Simulation summary

| Compound | Space group | Case | Method | Remark | Work function [eV] |
|---|---|---|---|---|---|
| Au2Cu3 | Immm, no. 71 | (001) surface, 14.6 Å film | r2SCAN meta-GGA | doubtful | 4.83 |
| SrAg3Ga2 | C2/m, no. 12 | (110) surface, 8.2 Å film | r2SCAN+SOC | - | 3.29 |
| Hf2VC3 | P-3m1, no. 164 | (10-10) surface, 5.5 Å film | v2-sregTM | - | 3.49 |
| SrRh2As2 | P21/c | (001) surface, 16.7 Å film | HSE06 hybrid DFT | - | 4.29 |
| CaSn2 | R-3m, no. 166 | (11-20) surface, 8.8 Å film | r2SCAN meta-GGA | - | 3.88 |
| CrPdP | P-62m, no. 189 | (10-10) surface, 5.5 Å film | HSE06 hybrid DFT | - | 4.29 |
| CaAu2Zn5 | Immm | (010) surface, 11.1 Å film | HISS | - | 3.88 |
| TiSnSe4 | C2/m, no. 12 | freestanding sheet, 1 layer | r2SCAN+D3(BJ) | doubtful: the cells may differ in a second way, such as a distortion that only some of them made, so their differences needn't come from the stated change | 6.00 |
| LaZn2GaGe | Imm2, no. 44 | (100) surface, 8.5 Å film | SG4 | - | 3.85 |
| Sc2Au6In | C2/m, no. 12 | (100) surface, 8.7 Å film | DFT (PBEsol) | - | 3.94 |
| PdAu2Sn4 | C2/m, no. 12 | (010) surface, 8.3 Å film | HSE06 hybrid DFT | - | 4.39 |
| Pd2AgSn2 | P-3m1, no. 164 | (10-10) surface, 3.9 Å film | r2SCAN meta-GGA | - | 4.50 |
| Fe5PtPdNi3 | P4mm, no. 99 | (110) surface, 7.3 Å film | HSE06 hybrid DFT | - | 4.44 |
| Ti2Pd3 | Cmcm | (100) surface, 14.1 Å film | r2SCAN meta-GGA | - | 4.76 |
| TaW2Mo8 | C2/m | (100) surface, 11.2 Å film | DFT (PBEsol) | - | 4.08 |
| Ta4WSe10 | Cm, no. 8 | freestanding sheet, 2 layers | r2SCAN+D3(BJ) | - | 5.43 |
| Mg5Zn | P-6m2, no. 187 | (11-20) surface, 7.8 Å film | r2SCAN+D3(BJ) | - | 3.56 |
| Ag4Al5 | P-1 | (100) surface, 16.1 Å film | r2SCAN meta-GGA | - | 4.14 |
| WPt3Cu2 | P4/mmm, no. 123 | (110) surface, 7.8 Å film | MS-PBEl | - | 4.97 |
| V4CrCo | P4/mmm, no. 123 | (110) surface, 4.1 Å film | DFT (PBEsol) | - | 4.58 |
| Au5Ag6Ga | - | (001)-oriented film, about 12 Å thick ({110} on the underlying tetragonal axes), with In for the outermost Ag | DFT (PBEsol) | doubtful | 4.31 |
| NbSnSe4 | C2/m | sheet, 2 layers | r2SCAN+D3(BJ) | doubtful | 5.51 |
| Rh2Al3 | P-3m1, no. 164 | (0001) surface, 10.2 Å film | rev-vdW-DF2 | - | 4.65 |
| Ti3Ru | Immm, no. 71 | (010) surface, 8.9 Å film | HSE06 hybrid DFT | - | 4.68 |
| Y3Te2Se | I4/mmm, no. 139 | (110) surface, 11.8 Å film | TASK | - | 2.41 |
| Cu2Sb3 | R-3c, no. 167 | (10-11) surface, 5.6 Å film | HSE06 hybrid DFT | - | 4.62 |
| HfPdSi | P-62m, no. 189 | (10-10) surface, 7.6 Å film | r2SCAN+rVV10+SOC | - | 4.23 |
| Co5Pd | P4/mmm, no. 123 | (110) surface, 5.4 Å film | AM05 | - | 4.58 |
| Y6CSe3S2 | C2/m | (010) surface, 17.4 Å film | BEEF-vdW | - | 3.12 |
| VW2Si6 | Immm, no. 71 | (010) surface, 3.9 Å film | r2SCAN+rVV10 | doubtful | 4.53 |
| CaSn2Bi2 | Cmcm, no. 63 | (001) surface, 9.2 Å film | HSE06 hybrid DFT | - | 3.78 |
| AuAg3In | R3m, no. 160 | (11-20) surface, 10.4 Å film | vdW-DF2 | - | 4.55 |